{"compound": "Si(OEt)4 adsorbed on fluorinated monoclinic HfO2(-111), with 18.3 F per nm²", "system": "coverage 0.76 per nm², intact", "method": "r²SCAN+rVV10", "remark": "the surface is metastable, as it has a lower form; a bond of the surface opens", "shortest bond from adsorbate O to surface Hf [angstrom]": 2.26, "largest adsorption-induced change in C-O bond length [angstrom]": 0.047, "largest adsorption-induced change in Si-O bond length [angstrom]": 0.041, "largest C-C bond length change, adsorbed minus free molecule [angstrom]": -0.010}